Simulation summary

| formula | case | theory | remark | ε(+1/0) − E_VBM, In0.5Ga0.5As [eV] |
|---|---|---|---|---|
| interstitial H near the Al2O3/In0.5Ga0.5As(110) interface | 8.0 Å into the In0.5Ga0.5As from interface 2, the lower (110) face of In0.5Ga0.5As against Al2O3, bonded to 1 As at charge +1, bonded to 1 Ga at charge -1 | TASK | one site in one model; one charge is only metastable; the same calculation in HSE06 missed its lab check | 1.05 |